DFT results

Crystal & Symmetry & System & Theory & Remark & Result \\
\hline
InGaZnO4 & No. 10 & Ag_Ga defect, Ga and Zn ordered in rows, charge +1, spin 1/2, about Cs symmetry, nucleus: O with 1 Ag at 1.97 Å and 3 In at 2.23 to 2.37 Å, 3.09 Å from the atom with the most spin & DD-PBE0 on HSE06 geometries & - & ¹⁷O hyperfine coupling (Axx + Ayy + Azz)/3 -3.38 MHz; anisotropic ¹⁷O hyperfine coupling constant b (A∥ = a + 2b) -5.26 MHz; ¹⁷O quadrupolar coupling constant CQ -8.01 MHz; local spin population from Voronoi analysis 0.003 electrons \\
amorphous SiO2 with a surface OH density of 4.1 nm⁻² & - & C atom (in a molecule with no bond to the surface; bonded to 3 C and Hf; one of 2 alike) of intact adsorbed Hf(MeCp)2Me(OMe), adsorbed at an areal density of 0.69/nm² & r2SCAN on r2SCAN+rVV10 geometries & one small patch, and a learned potential made the glass; the surface is metastable, as it has a lower form & Q_Bader of C (ground state) -0.11 e; Bader charge on C in the core-hole state, including the charge of the hole -1.26 e; Bader electrons gained by the adsorbate upon core-hole creation (overestimates the charge transfer) 0.05; range of initial-state C 1s core-level shifts among like atoms (max − min) 0.06 eV \\